{"compound": "orthorhombic magnesium thioaluminate", "space_group": "Imma", "system": "(001) facet", "method": "r2SCAN", "remark": "may be polar", "specific surface energy [J/m²]": 0.81}
{"compound": "P4O7", "space_group": "P21/c", "method": "r2SCAN+rVV10", "self-trapped hole (STH) level above Ev [eV]": 1.78, "STH binding energy [eV]": 0.602}
{"compound": "Na2Mg(CO3)2", "space_group": "R-3", "method": "HSE06", "calculated direct band gap [eV]": 6.70}
{"compound": "cubic Cd₄Te₃S", "space_group": "P4̄3m", "method": "HSE06 with spin-orbit coupling where it matters, at 300 K", "hole density-of-states effective mass (HSE06) [m0]": 0.91}
{"compound": "monoclinic NbCoLaCaO₆", "space_group": "Pc", "system": "(113̄) facet", "method": "r2SCAN", "specific surface energy [J/m²]": 1.22}
{"compound": "orthorhombic ZrGe₂O₆", "space_group": "Pbcn", "system": "(110) facet", "method": "r2SCAN+rVV10", "specific surface energy [J/m²]": 1.67}
{"compound": "tetragonal InTa₃", "space_group": "P4/nmm", "method": "r2SCAN+rVV10", "magnetic moment [Bohr magnetons per atom]": 0.00}
{"compound": "MgZr8", "space_group": "I4/mmm", "system": "(110) surface", "method": "r2SCAN", "remark": "on the Zr side of (110), next to Zr", "r2SCAN H₂O* dissociation barrier [eV]": 0.13, "adsorption energy ΔE_ads of H₂O dissociated into neighboring fragments, calculated with r2SCAN [eV]": -3.08, "ETS for H₂O dissociation in r2SCAN [eV]": -0.743}